Ta2Si [I4/mcm], (100) surface, 9.2 Å film; PW91 (remark: doubtful: it includes the strain energy of another functional's geometry); E_surf 3.12 J/m2
tetragonal PdF2, (100) facet, 4.8-Å-thick slab; PET-MAD-S 1.6 (machine-learned potential); E_surf 0.72 J/m2
HfTi2CN2 [I4/mmm], (110) facet, 6.6-Å-thick slab; PET-OMat-S (machine-learned potential); E_surf 1.13 J/m2
BTaO4 [I41/amd], (110) surface, 13.2 Å film; GGA-PBEsol; E_surf 1.69 J/m2
AgCo [P-6m2], (11-20) facet, 4.1-Å-thick slab; PET-OMat-S (machine-learned potential); E_surf 1.15 J/m2
Ag3Ni [Pm-3m], (111) facet, 6.8-Å-thick slab; r²SCAN (remark: doubtful: it includes the strain energy of another functional's geometry); E_surf 1.06 J/m2
Ga2CoRu [P4/mmm], (110) facet, 8.2-Å-thick slab; DFT-LDA; E_surf 2.00 J/m2
NiRuGe2 [P2_1], (100) facet, 14.1-Å-thick slab; DFT-LDA (remark: doubtful: it includes the strain energy of another functional's geometry); E_surf 1.83 J/m2
HfBa2O4 [I4/mmm], (001) facet, 20.3-Å-thick slab; SevenNet-l3i5 (machine-learned potential); E_surf 0.46 J/m2
NiCoSi [Pnma], (100) facet, 7.4-Å-thick slab; PET-OMat-S (machine-learned potential); E_surf 2.14 J/m2
rock-salt LuSe [Fm-3m], (110) facet, 9.8-Å-thick slab; DFT-LDA (remark: doubtful: it includes the strain energy of another functional's geometry); E_surf 1.10 J/m2
ZnGeN2 [R3m], (11-20) facet, 8.1-Å-thick slab; SevenNet-0 (machine-learned potential); E_surf 1.05 J/m2
rock-salt AlAs [Fm-3m], (001) facet, 15.8-Å-thick slab; PBE+D3(BJ) (remark: doubtful: it includes the strain energy of another functional's geometry); E_surf 0.73 J/m2
Cs2TaCl6 [Fm-3m], (111) surface, 18.4 Å film; r²SCAN (remark: doubtful: it includes the strain energy of another functional's geometry); E_surf 0.09 J/m2
Mo2Ti2CN [I-4m2], (100) facet, 8.4-Å-thick slab; PET-OMAD-S (machine-learned potential); E_surf 2.08 J/m2
Nb3TaAsP3 [Cm], (010) facet, 8.4-Å-thick slab; PET-OMat-S (machine-learned potential); E_surf 2.47 J/m2
BiSbSeTe2 [Cm], (010) facet, 6.4-Å-thick slab; PET-MAD-S 1.6 (machine-learned potential); E_surf 0.39 J/m2
Ga3In2AlAs6 [P31m], (10-10) facet, 12.3-Å-thick slab; PBEsol+D3(BJ) (remark: doubtful: it includes the strain energy of another functional's geometry); E_surf 0.79 J/m2
Ni2PdCo2 [I4mm], (110) facet, 3.5-Å-thick slab; DFT-LDA; E_surf 2.60 J/m2
Ge3C [P3m1], (11-20) facet, 3.6-Å-thick slab; r²SCAN (remark: doubtful: it includes the strain energy of another functional's geometry); E_surf 0.44 J/m2
AlIn2NSb2 [I-4m2], (100) facet, 8.2-Å-thick slab; DFT-LDA (remark: doubtful: it includes the strain energy of another functional's geometry); E_surf 0.51 J/m2
CaLi2SiO4 [I-42m], (100) facet, 12.6-Å-thick slab; rigid-ion Morse (force field); E_surf 1.25 J/m2
CrCo2Al [Fm-3m], (110) surface, 4.0 Å film; WC (remark: doubtful: it includes the strain energy of another functional's geometry); E_surf 2.55 J/m2
Sn8ZnNi [C222], (100) facet, 6.5-Å-thick slab; GGA-PBE; E_surf 0.33 J/m2
CuCo [P-6m2], (11-20) facet, 6.1-Å-thick slab; RPBE (remark: doubtful: it includes the strain energy of another functional's geometry); E_surf 1.65 J/m2
HfCo2Si2 [I4/mmm], (100) facet, 5.5-Å-thick slab; SevenNet-l3i5 (machine-learned potential); E_surf 2.19 J/m2
Y2BiO2 [I4/mmm], (100) surface, 5.8 Å film; DFT-LDA; E_surf 1.25 J/m2
InLi3 [I4/mmm], (100) facet, 4.2-Å-thick slab; r²SCAN (remark: doubtful: it includes the strain energy of another functional's geometry); E_surf 0.58 J/m2
HfO2 [P4_2/nmc], (100) facet, 3.6-Å-thick slab; DFT-LDA (remark: doubtful: it includes the strain energy of another functional's geometry); E_surf 1.29 J/m2
B2AsSb [R3m], (11-20) facet, 5.4-Å-thick slab; MACE-MPA-0 (machine-learned potential); E_surf 0.64 J/m2
CoPtSi4 [R-3m], (11-20) surface, 7.8 Å film; DFT-LDA (remark: doubtful: it includes the strain energy of another functional's geometry); E_surf 1.74 J/m2
GeSc2Se2Te2 [Imm2], (100) facet, 5.7-Å-thick slab; rVV10 (remark: doubtful: it includes the strain energy of another functional's geometry); E_surf 0.28 J/m2